Calculated properties

CoCl2(10-14) with one added CoCl2 unit, added Co atom (originally bonded to 4 Cl) carrying 2 H (the surface has 2 Cl fewer), 1.49 nm² cell by r2SCAN+rVV10 (remark: a state may be metastable; another spin state is close in energy) → Co Bader charge 0.82 e, total Bader charge of the ligands -0.36 e, outward shift of the Co atom -2.66 angstrom, minimum bond length of the Co atom to the surface 2.19 angstrom, Nb(Co–surface), remaining 4